Calculated properties

According to SevenNet-0 (machine-learned potential), MoWO6 (P4mm) (-2.4% biaxial strain in the (001) plane, other dimensions held) has a ΔE vs. the undeformed cell of 26.95 meV per atom and a ⟨σ$_∥$⟩ (tension positive) of -12.83 GPa.
According to PBEsol, TaNbC (P3m1) (-1.5% biaxial strain in the (0001) plane) has a volume per atom of 13 A^3/atom.
According to LDA, InTe (C2/m) (remark: doubtful) has a Voigt–Reuss–Hill shear modulus of 16.71 GPa, a VRH-averaged elastic modulus E of 42.16 GPa and a Poisson's ratio (Hill) of 0.262.
According to PBE0@PBE, Ga3AlSb4 (Amm2) has a calculated minimum vertical band gap of 1.663 eV.
According to PBEsol+D3(BJ), LiAg2Cd (Fm-3m) has a DOS near E$_F$ (about ±0.2 eV) of 0.318 states/eV per atom and a mean Fermi velocity ⟨v$_F$⟩ of 11.38 10⁵ m/s.
At the PBE level, a sheet of WMoS4 (+1% biaxial strain in its plane) shows a VBM depth below vacuum of 5.8 eV.
According to PBEsol, a sheet of BiSbSeTe2 (+1% biaxial strain in its plane) (remark: without LO-TO splitting) has a top zone-centre optical mode of 175 1/cm.
At the PET-OMAD-S (machine-learned potential) level, Si2CN4 (Aea2) shows a volume per atom of 13 A^3/atom.